Q: What does PBEsol+D3(BJ) give for ordered Sn₀.₅Si₀.₅O₂ (F-43m, no. 216) (remark: doubtful: it includes the strain energy of another functional's geometry)?
A: The formation energy referenced to the Fd-3m phases of SiO₂ and SnO₂ is 20.25 meV atom⁻¹.

Task: estimate the r2SCAN meta-GGA result for ordered Sn₀.₇₅Si₀.₂₅O₂ (P-4m2, no. 115) (remark: doubtful: the cell and its end members may not have kept one structure).
Answer: formation energy referenced to the Fd-3m phases of SiO₂ and SnO₂ 26.85 meV atom⁻¹